DFT results

Formula & System & Theory & Result \\
\hline
first-order saddle point on the gas-phase protolysis pathway from Sn(CH$_{3}$)(NH$_{2}$)$_{3}$ + NH$_{3}$ to Sn(NH$_{2}$)$_{4}$ + CH$_{4}$ & singlet path & ωB97X-D3(BJ) & r(Sn–C) for the bond being broken 2.58 angstrom; MBO(Sn–C) for the breaking bond 0.51; r(H–N) for the bond being broken 1.23 angstrom; MBO(H–N) for the breaking bond 0.49; d(Sn–N) of the forming bond 2.15 angstrom; forming-bond Sn-N Mayer BO 0.56 \\
reaction of Sn(CH$_{3}$)Cl$_{3}$ with HCl to form SnCl$_{4}$ and CH$_{4}$ in the gas phase & - & ωB97X-D3(BJ) & internuclear separation of the reacting Sn–C bond in the first reactant 2.10 angstrom; MBO of the reacting Sn–C bond in reactant 1 1.08; Hirshfeld charge q_Sn in reactant 1 0.56 e; d(H–Cl) of the reacting bond in the second reactant 1.28 angstrom; Mayer bond order (MBO) of the reactive H–Cl bond in the second reactant 0.99 \\